r2SCAN gives Cs2Rb2OIBr (space group I4mm) a mean electronic relative permittivity of 2.732 and a long-wavelength refractive index (mean over directions) of 1.653.
SevenNet-l3i5 (machine-learned potential) gives Pb$_3$Ge$_5$ (space group Pmm2, No. 25) a shear modulus (Hill average) of 10.26 GPa, a Young's modulus (Hill average) of 28.76 GPa, a Poisson's ratio (Hill average) of 0.401, a longitudinal speed of sound in a polycrystal of 3.045 km/s, a transverse speed of sound in a polycrystal of 1.236 km/s and an elastic Debye temperature of 133.4 K.
WC predicts that CaSrSeTe (space group R3m, No. 160) has a mean electron effective mass of 0.34 m_e.
HSE06 predicts that PbSnTe$_2$ (space group R3m, No. 160) (-2.4% uniaxial strain along [1-100]) has a theoretical band gap of 0.5 eV.
DSH gives Sc$_2$SbAsO$_6$ (space group R3m, No. 160) a theoretical smallest direct gap of 6.309 eV.
PBEsol predicts that Ti2VAu (space group P42/mmc) has a density of states within about 0.2 eV of the Fermi level of 0.788 states/eV per atom, a shear modulus (Hill average) of 92.32 GPa, a Young's modulus (Hill average) of 234.8 GPa, an elastic constant C11 of 316.8 GPa, an elastic constant C12 of 91.47 GPa and an elastic constant C13 of 95.06 GPa.
PBEsol predicts that SrCuSeF (space group P4/nmm) (remark: doubtful: two programs disagree under PBEsol; without LO-TO splitting) has a highest zone-center phonon frequency of 302 cm-1.
PBEsol gives RhSbSe (space group P2$_1$3, No. 198) (at 10 GPa) a volume of 18 Å³/atom.
LDA predicts that SiTeS (space group I2$_1$2$_1$2$_1$, No. 24) has a hole mass (harmonic mean over directions) of 0.727 m_e.
HSE06 gives Sr$_4$Se$_2$BrCl$_3$ (space group Cm, No. 8) (on the lattice of Sr4Te2BrCl3) a theoretical band gap of 4.1 eV.
SCAN+rVV10 predicts that AlGaTe$_5$ (space group I$\bar{4}$, No. 82) has a volume of 32 Å³/atom.
HSE06 gives HfTiIr$_2$Cu$_2$Ga$_2$ (space group P$\bar{4}$m2, No. 115) a volume of 15 Å³/atom.
SevenNet-l3i5 (machine-learned potential) predicts that ScGa2AlN4 (space group Pmm2) (remark: without LO-TO splitting) has a highest zone-center phonon frequency of 708 cm-1.
PBEsol gives ZrMo3B4 (space group Pmm2) a volume of 11 Å³/atom.
WC gives Bi2O3 (space group R-3c) a theoretical smallest direct gap of 2.636 eV. Measurements on Bi2O3 (β, tetragonal, P-421c) find a band gap of 2.58 eV.
HSE06 predicts that ZnBr3 (space group C2) (on the lattice of HgBr3) (remark: doubtful: it relaxed to a cell whose proportions differ from the given one's by over 8%) has a theoretical band gap of 3.6 eV.
r2SCAN+D3(BJ) predicts that NaYAs$_2$O$_7$ (space group C2, No. 5) (remark: doubtful: it includes the strain energy of another functional's geometry) has a formation energy of -2.2 eV/atom.
PBEsol gives Hf5Zr3O4 (space group Cm) a longitudinal speed of sound in a polycrystal of 5.372 km/s, a transverse speed of sound in a polycrystal of 3.135 km/s and an elastic Debye temperature of 418.5 K.
HSE06 predicts that Rb$_2$K$_3$AuO$_2$Te (space group Pmm2, No. 25) (on the lattice of Rb2K3AgO2Te) has a theoretical band gap of 2.4 eV.
PBEsol gives Zr$_2$Mo$_3$Cr (space group R$\bar{3}$m, No. 166) a volume of 17 Å³/atom.
r2SCAN+D3(BJ)-ATM+SOC predicts that RbCdIrI$_2$Br$_2$Cl$_2$ (space group P1, No. 1) has a formation energy of -1.1 eV/atom.
PET-OMat-S (machine-learned potential) predicts that BaSr$_3$Zn$_4$In$_4$ (space group Pm, No. 6) has a lowest optical phonon at the zone centre (negative if imaginary) of 41.51 cm⁻¹.
PET-OMAD-S (machine-learned potential) predicts that RbSnSb (space group P3m1, No. 156) has a formation energy of -0.3 eV/atom.
MACE-MPA-0 (machine-learned potential) gives Hf$_4$SnC$_2$As (space group P$\bar{6}$m2, No. 187) a shear modulus (Hill average) of 93.91 GPa, a Young's modulus (Hill average) of 235.9 GPa, an elastic constant C11 of 273.3 GPa, an elastic constant C12 of 107.3 GPa, an elastic constant C13 of 104.7 GPa and an elastic constant C33 of 268.7 GPa.